At the r2SCAN level, Ag2CoCr2S6 (C2/m) shows a density of states at the Fermi level of 0.067 per eV per atom.
According to r2SCAN, In2 Nb1 Rh3 (No. 123) has a density of states at the Fermi level of 0.51 per eV per atom.